DFT results

We ran r²SCAN on intermetallic HfWSn in I4/mmm and found that its computed bandgap is 0.00 eV. We ran r2SCAN+D3(BJ)-ATM on the calcium niobium oxide Ca₃Nb₂O₈ in C2/m and found that its lowest Γ-point phonon frequency excluding acoustic modes (imaginary reported as negative) is 38.65 cm^-1, its average electronic part of the relative permittivity is 3.485 and its direction-averaged n(0) is 1.867. We ran HSE06 on Zn2SeTe in I-42d and found that its computed minimum direct band gap is 2.219 eV. When ZnSe0.5Te0.5 (alloy, F-43m) is measured, the band gap is 2.3 eV. We ran MACE-MPA-0 (machine-learned potential) on Li₂ZnGeTe₄ in I4̄2m and found that its formation energy per atom is -0.52 eV atom⁻¹. When PbHg₄S₃Se₂ in C2/m is calculated with PET-OMat-S (machine-learned potential), the Voigt–Reuss–Hill shear modulus is 8.91 GPa, the VRH Young's modulus is 25.21 GPa, the Poisson's ratio (Hill) is 0.415, the polycrystalline longitudinal elastic wave velocity vl is 2.648 km/s, the transverse sound velocity vt of the polycrystalline aggregate is 1.007 km/s and the Debye temperature from elastic constants is 118.1 K. We ran LAK on intermetallic Ag₂CuAl in Pmmm (remark: doubtful: it relaxed to a cell whose proportions differ from the given one's by over 8%) and found that its average DOS within approximately ±0.2 eV of the Fermi level is 0.260 states/eV per atom and its Fermi velocity averaged over the Fermi surface is 11.31 10⁵ m/s. When Sr₆Sb₂AsBr₃ in C2/m is calculated with optB88-vdW, the volume per atom is 35.6 A^3/atom. When the rubidium potassium hydride RbKH₂ in R3m is calculated with AM05, the average electronic part of the relative permittivity is 2.854, the direction-averaged n(0) is 1.689 and the birefringence (ne − no) is 0.022. When the silver mercury tin sulfide Ag₂HgSnS₄ in I4̄2m is calculated with PET-OMat-S (machine-learned potential), the formation energy per atom is -0.23 eV atom⁻¹. When Ga8N5P3 in P3m1 is calculated with r²SCAN (remark: without LO-TO splitting), the highest-frequency Γ mode without LO–TO splitting is 666 cm^-1. We ran HSE06 on HfPbGe₂O₈ in Pmmm and found that its computed minimum direct band gap is 2.142 eV. When intermetallic TiAg₂In in P4mm is calculated with LDA, the formation energy per atom is -0.07 eV atom⁻¹.